{"formula": "a-SiO2 (4.1 Si-CH3/nm²)", "case": "MoCl5 adsorbed, 1.45 nm² supercell, gas pressure 10 Pa", "xc": "transition-state theory on HSE06-D3(BJ)//r²SCAN+rVV10", "remark": "not checked against measurements; one patch of a glass that a learned potential made; the slab may have a lower form", "log10 of the equilibrium fractional coverage by the intact molecule, ignoring reactions (250 °C)": -6.5}
{"formula": "isolated tungsten atom on a free-standing hexagonal BN monolayer with a divacancy", "xc": "HSE06+rVV10 on r²SCAN+rVV10 geometries", "remark": "the same calculation in r2SCAN+rVV10 missed its lab check", "binding energy (at its deepest site, against the free atom, positive if bound) [eV]": 9.30, "energy relative to the free atom (at the transition state for passing through) [eV]": -8.19, "energy relative to an adatom on the pristine sheet (at its deepest site) [eV]": -8.97, "energy relative to an adatom on the pristine sheet (at the transition state for passing through) [eV]": -7.86}
{"formula": "wurtzite gallium nitride", "case": "Fe-H pair (Fe_Ga–H_i), charge +1, spin 5/2, about C3v symmetry, nucleus: Ga with 4 N at 1.93 to 2.08 Å, 4.29 Å from the atom with the most spin", "xc": "DFT-HSE06", "remark": "the isotropic part lacks core polarization", "isotropic ⁶⁹Ga hyperfine coupling a [MHz]": 11.8, "axial ⁶⁹Ga hyperfine coupling b (A∥ = a + 2b) [MHz]": 2.10}
{"formula": "am-InGaZnO4", "case": "O atom (bonded to 3 In and 1 Zn at 1.98 to 2.19 Å), defect-free quenched configuration #7", "xc": "r²SCAN with semicore states", "remark": "such values missed their lab check; a learned potential made the glass", "quadrupole coupling C_Q of ¹⁷O [MHz]": -2.99}
{"formula": "the aqueous cleavage of the Si-O bond of Si(OH)3-OSiH3 (a cluster model of SiO2) by water", "case": "6 further explicit waters, in pure water, associative path", "xc": "ωB97M-V/C-PCM//B3LYP-D4", "remark": "this method missed its lab check", "Gibbs energy of the reactant complex relative to the separated reactants (25 °C) [kJ/mol]": 7.5, "Gibbs energy of the first intermediate relative to the separated reactants (adduct, 25 °C) [kJ/mol]": 82.5, "Gibbs energy of the second intermediate relative to the separated reactants (adduct, 25 °C) [kJ/mol]": 71.4, "Gibbs energy of the product complex relative to the separated reactants (25 °C) [kJ/mol]": 24.4}
{"formula": "amorphous oxide with a metal composition of In:Ga:Zn = 1:3:2", "case": "O atom (bonded to 1 Ga and 2 Zn; to 1 Ga and 3 Zn without the defect; 1.80 Å from the defect) at an O vacancy holding one H (charge +1; as H on metal; the missing O was bonded to 1 In, 1 Ga and 2 Zn; nearest metals Ga at 1.8 Å, Zn at 1.9 Å, In at 2.4 Å, Zn at 2.6 Å and Ga at 3.6 Å)", "xc": "DFT-r2SCAN", "remark": "not checked against measurements; a learned potential made the glass; without the cell's charged background, about 0.2 eV higher per unit of positive charge; with the core hole its sign may differ", "initial-state O 1s binding-energy shift (relative to its element's mean in the defect-free film) [eV]": -0.11, "initial-state O 1s binding-energy shift (relative to the same atom without the defect) [eV]": 0.32}
{"formula": "polar orthorhombic (Pca21) HfO2 with Ca on 3.12% of the cation sites and compensating vacancies on 1.56% of the O sites", "case": "(001) epitaxial film, biaxial strain of +3%, alloy modelled by one Hf31CaO63 SQS, spatially uniform switching by oxygen transit through the metal planes, via Pbcm", "xc": "r²SCAN+rVV10", "mean travel of the anions relative to the cations [Å]": 0.757, "effective charge of an anion over its travel [e]": -2.10}
{"formula": "the Y adatom on Al/Y-terminated D019 Al3Y(0001)", "case": "ideal cut", "xc": "r²SCAN + transition-state theory with r²SCAN vibrations", "remark": "this method missed its lab check on pure metals' adatoms; may include the magnetism of the slab's underside; uses lower magnetic states in which it wasn't relaxed; this ideal face wouldn't be stable in equilibrium", "log10 of the defect's own diffusion coefficient in cm²/s at 300 °C": -18.2, "log10 of the surface mass-transport diffusivity δD in cm³/s at 100 °C (stoichiometric crystal)": -41.1, "log10 of the surface mass-transport diffusivity δD in cm³/s at 300 °C (stoichiometric crystal)": -29.6, "log10 of the surface mass-transport diffusivity δD in cm³/s at 400 °C (stoichiometric crystal)": -26.5}
{"formula": "aqueous cleavage of the Ge-O bond of Ge(OH)3-OSiH3 (a cluster model of SiGe's oxide) by NH2OH (by its O)", "case": "plus 3 explicit H2O, etchant conc. 1 M, proceeding associatively on a path other than the lowest found", "xc": "r²SCAN-D4/SMD//B3LYP-D4", "remark": "this method missed its lab check", "Gibbs energy barrier at 25 °C (largest rise from the reactants or any minimum reached first) [kJ/mol]": 46.9}
{"formula": "alpha-alumina", "sg": "R-3c", "case": "P substituting for Al, charge +2, atom: Al with 6 O at 1.81 to 2.03 Å, 2.7 Å from the defect", "xc": "HSE06 ΔSCF on r²SCAN geometries", "remark": "such values missed their lab check, which had only other elements", "core-level Al 2p binding-energy shift (relative to the perfect crystal) [eV]": 1.00}
{"formula": "an isolated pair of neutral O and Ru atoms", "case": "lowest electronic state found, classical scattering by the repulsive part of the potential, by centre-of-mass energy", "xc": "scalar-relativistic ωB97M-V", "remark": "not checked against measurements", "momentum-transfer cross section (at 100 eV) [Å²]": 2.44, "momentum-transfer cross section (at 300 eV) [Å²]": 1.54, "momentum-transfer cross section (at 1000 eV) [Å²]": 0.809, "momentum-transfer cross section (at 3000 eV) [Å²]": 0.368}
{"formula": "YAG (YAG)", "sg": "Ia-3d", "case": "interstitial Ti atom", "xc": "DD-RSH-CAM", "remark": "a lower state may be missing; less sure for a partly filled d or f shell; a charge may not be stable; the carriers may be the host's own; the host's gap may be too wide; this method missed its lab check", "transition level above valence band (0/-1) [eV]": 7.43, "transition level below conduction band (0/-1) [eV]": 0.66, "transition level above valence band (-1/-2) [eV]": 7.49, "transition level below conduction band (-1/-2) [eV]": 0.59}
{"formula": "isolated slab with 5 metal-atom layers built from bulk ferroelectric Pca21 HfO2 in the (111) orientation", "case": "polar axis along c, 4 HF adsorbed on each surface per 45 Å² cell", "xc": "r²SCAN+rVV10", "remark": "not checked against measurements", "mean bond length of OH bound to 3 cations (at the polarization's positive face) [Å]": 2.27, "mean Bader charge of OH bound to 3 cations (at the polarization's positive face) [e]": -0.67, "mean bond length of H2O bound to 1 cation (at the polarization's positive face) [Å]": 2.30, "mean Bader charge of H2O bound to 1 cation (at the polarization's positive face) [e]": 0.05}
{"formula": "α-PbO2 phase of TiO2 with 2 aluminum in place of titanium and 1 oxygen vacancy per 12 formula units", "case": "most stable of the configurations tested, unstressed, P1 space group", "xc": "HSE06 on r²SCAN+rVV10 geometries", "remark": "not checked against measurements; the α-PbO2-type cell's phonons weren't tested", "calculated band gap [eV]": 4.3}
{"formula": "free-standing Hf0.5Zr0.5O2 slab (parent phase: monoclinic P21/c, orientation: (111), cation layers: 2)", "case": "alternating planes of hafnium and zirconium, lateral lattice allowed to relax, areas as originally cut, pristine surfaces", "xc": "HSE06 on r²SCAN+rVV10 geometries", "remark": "not checked against measurements; the film left that phase as it relaxed, and what it became depends on the search", "excess energy per surface area (mean of both faces, relative to the crystal) [J/m²]": 0.854, "energy relative to the bulk monoclinic (P21/c) phase [meV per cation]": 652.8, "magnitude of the difference between its faces' vacuum levels [eV]": 0.00}
{"formula": "P2 adsorbed on NiSi(111) exposing both Ni and Si atoms", "xc": "rev-vdW-DF2", "net Bader charge on the adsorbate [e]": -1.27, "work function change on adsorption (one adsorbate per 1.16 nm²) [eV]": 0.17, "highest harmonic wavenumber of the adsorbate [cm-1]": 369}